Formula  Symmetry  System  Method  Remark  Result
HF attack on the germanium model cluster GeH$_{2}$(GeH$_{3}$)-GeH$_{3}$ with Ge–Ge bond rupture in aqueous solution  -  2 further explicit waters, etchant at 1 mol/L, direct path with no adduct  r²SCAN-D4/SMD//B3LYP-D4  this method missed its lab check; the change with temperature is unreliable; ωB97M-V's barriers for Ge and SiGe are far above those from measured etch rates  log10 of the Eyring rate per bond in s⁻¹ (80 °C, 1 mol/L of etchant) -12.8
rutile germanium dioxide  -  oxygen monovacancy paired with nitrogen incorporated on the oxygen sublattice, charge 0, spin 1/2, about C2v symmetry, nucleus: Ge with 1 N at 1.80 Å and 4 O at 1.82 to 1.93 Å, 3.65 Å from the atom with the most spin, mean of 2 alike  r²SCAN on HSE06 geometries  this charge is never the stable one  quadrupole coupling eQVzz/h of ⁷³Ge 60.8 MHz; net spin on the atom (in its Voronoi cell) 0.135 electrons
c-boron nitride  -  tantalum at an interstitial site, in the growth that favours it most, with chemical potentials relative to the elements of -0.92 eV for Ta  r²SCAN with HSE06 band edges  a lower state may be missing; an unsure finite-size correction; not checked against measurements  formation energy with Fermi level at valence band top (charge +4) 12.55 eV
an O vacancy near the interface of amorphous Al2O3 on SnO(001)  -  3.8 Å into the amorphous Al2O3 from interface 2, at a site bonded to 3 Al  HSE06+D3(BJ)  one site in one model; shallow levels aren't counted  stable charge across the gap of SnO 0.00 e
CCCHCHCHCO adsorbed on Ir(100)  -  -  optB88-vdW//rev-vdW-DF2  the same calculation in rev-vdW-DF2 missed its lab check  formation energy (against CH4(g), H2O(g) and H2(g)) 5.69 eV
SiC  F-43m  in shear on (001) along [100], other stresses relaxed  GGA-PBEsol  past the peak, where the crystal may have given way  true shear stress (at 36.8% shear strain) 24.8 GPa
diamond-cubic germanium  Fd-3m  substitutional gallium dopant paired with a substitutional bismuth dopant, in its lowest form at each charge  HSE  -  isotropic principal value of the elastic dipole (positive if it expands the crystal) (charge 0) 7.4 eV
tetragonal rutile tin dioxide  -  calcium incorporated on the tin sublattice, charge -1, spin 1/2, about Cs symmetry, nucleus: Sn with 6 O at 2.06 to 2.08 Å, 3.58 Å from the atom with the most spin  HSE  the isotropic part lacks core polarization  principal ¹¹⁹Sn hyperfine value (smallest in size) 11.0 MHz; principal ¹¹⁹Sn hyperfine value (middle in size) 12.2 MHz; principal ¹¹⁹Sn hyperfine value (largest in size) 12.6 MHz
copper  Fm-3m  pair of substitutional zinc (replacing copper) and interstitial hydrogen atoms, 108-site supercell, 3.10 Å apart, sharing 3 host neighbours, H beside 6 Cu  r²SCAN  not checked against measurements  binding energy (positive if they attract) 0.006 eV
Ag atom inserted into amorphous La$_{2}$O$_{3}$  -  Fermi level at mid-gap  HSE06 on r²SCAN geometries  not checked against measurements; a learned potential made the glass  most stable charge state 1 e
wurtzite aluminum nitride  P6$_{3}$mc  hydrogen at an interstitial site paired with titanium incorporated on the aluminum sublattice, net spin 0 μB at charge +2 and 1 μB at charge +1, in a metastable form at charge +1  HISS  one charge is never the lowest (negative U); the pair isn't bound at some charges; this method missed its lab check  transition level above valence band (+2/+1) 3.17 eV; transition level below conduction band (+2/+1) 3.44 eV
surface step AlI$_{2}$* + CuI* → AlI$_{3}$* + Cu* on the Al/Cu-terminated (101) surface of θ-CuAl$_{2}$  -  -  optB88-vdW//rev-vdW-DF2  the same calculation in rev-vdW-DF2 missed its lab check; a lower path, on which other bonds change too, may exist; only an estimate, as no saddle converged  activation barrier from the separately adsorbed reactants 0.38 eV
gas-phase protolysis WH2Cp2 + CH3C(O)OH → WH2(CH3C(O)O)Cp + CpH  -  -  ωB97X-D3(BJ)  -  W-O distance (new bond in the first product) 2.07 Å; W-O Mayer bond order (new bond in the first product) 1.04; Hirshfeld charge on the W in the first product 0.32 e; H-C distance (new bond in the second product) 1.11 Å; H-C Mayer bond order (new bond in the second product) 0.92
CH$_{3}$CH(CH$_{3}$)OH on rhodium(111) with a Me-amd precoverage of 2.5 per nm²  -  1.57 nm² cell, Me-amd: N,N'-dimethylacetamidinate  optB88-vdW//rev-vdW-DF2  the same calculation in rev-vdW-DF2 missed its lab check on clean surfaces  adsorption energy (negative if bound) -1.01 eV
HZO  Cmmm  rhodium incorporated on the hafnium sublattice  r²SCAN  -  distance from the Rh atom to its nearest neighbour, O (charge +2) 1.94 Å; displacement of the Rh atom from the lattice site (charge +2) 0.00 Å; distance from the Rh atom to its nearest neighbour, O (charge -1) 2.07 Å; displacement of the Rh atom from the lattice site (charge -1) 0.00 Å; distance from the Rh atom to its nearest neighbour, O (charge -2) 2.10 Å; displacement of the Rh atom from the lattice site (charge -2) 0.00 Å
clean (001) face of HfO$_{2}$ in the monoclinic phase  -  F atom (bonded to 2 Hf of the surface) of reacted BF3 (split into BF2 (on Hf and O) and F (on Hf)), coverage 0.95 per nm²  HSE06 ΔSCF on r²SCAN+rVV10 geometries  its lab check passed, but had no case like this; the surface is metastable, as it has a lower form; other products may be lower  core-level F 1s binding energy (from the vacuum level of the adsorbate-free surface, calibrated to one measured line) 690.44 eV
non-crystalline In-Zn oxide of metal composition In:Zn = 1:3  -  12 O atoms (those within 4 Å of the defect) at an O vacancy (charge 0; the missing O was bonded to 1 In and 3 Zn; nearest metals Zn at 1.6 Å, Zn at 1.8 Å, Zn at 1.8 Å, In at 2.6 Å and Zn at 3.1 Å)  r²SCAN  not checked against measurements; a learned potential made the glass  mean initial-state O 1s binding-energy shift (relative to the same atoms without the defect) 0.01 eV
clean β-Si$_{3}$N$_{4}$(10-10) slab  -  C atom (bonded to 3 H and N; one of 8 alike) of intact adsorbed Hf(NMe2)4, coverage 0.76 per nm²  HSE06 ΔSCF on r²SCAN+rVV10 geometries  not checked against measurements; at best metastable, as a reacted form is lower; a bond of the surface opens  core-level C 1s binding-energy shift (relative to C bonded to 3 H and N in gaseous Hf(NMe2)4, a mean over 8 such atoms) 1.70 eV
reaction Ni(tmeda)* → Ni(CH3N(CH2)CH2CH2N(CH3)CH3)* + H* on Al-terminated NiAl(100)  -  tmeda: tetramethylethylenediamine  RPBE//rev-vdW-DF2  the barrier may be too low, as DFT didn't follow the whole path  activation barrier from the adsorbed reactant 1.38 eV
Si dangling bond back-bonded to three N atoms near the interface of Si$_{3}$N$_{4}$ on the polar faces of Al$_{0.25}$Ga$_{0.75}$N  -  1.0 Å into the amorphous Si3N4 from interface 2, the N face, (000-1), of Al0.25Ga0.75N against Si3N4, total charge 0, reaction: Si-H + NH3 → Si-NH2 + H2  RPBE  one path at one site in one model; not checked against measurements  forward barrier 1.81 eV; reverse barrier 1.18 eV; reaction energy (final less initial state) 0.63 eV
parallel bilayer of CdI2-type CaBr2 in AbC CaB stacking  -  sites lettered from the bottom, anions in capitals  HSE06-D3(BJ) on r²SCAN+rVV10 geometries  not checked against measurements; sensitive to the layer spacing, which this method didn't relax  energy relative to AbC AbC stacking 91.41 meV per unit cell
Ru(0001) fully covered with fcc-site H  -  C atom (bonded to 3 H and N; one of 8 alike) of intact adsorbed Zr(NMe2)4, coverage 0.99 per nm²  RPBE ΔSCF on r²SCAN+rVV10 geometries  not checked against measurements; partly dissociated, with a bond stretched by over 18%; a bond of the surface opens  core-level C 1s binding-energy shift (relative to C bonded to 3 H and N in gaseous Zr(NMe2)4, a mean over 8 such atoms, after adding the adsorbate-free surface's work function) -0.70 eV
IrAl  Pm-3m  Zn migration by the vacancy mechanism, on Ir's site, paired with a vacancy of Ir  optB86b-vdW on r²SCAN geometries  not checked against measurements  solute-vacancy binding energy (positive if they attract) 0.01 eV
scandium trialuminide  Pm-3m  random distribution of Mo on the Sc sublattice, 5.8 per 100 lattice sites, or 23% of the Sc sites, atoms at rest, averaged over directions  r²SCAN + Kubo-Greenwood on PBEsol geometries  -  residual resistivity 83.6 μΩ cm; residual resistivity per defect concentration 14 μΩ cm per % of sites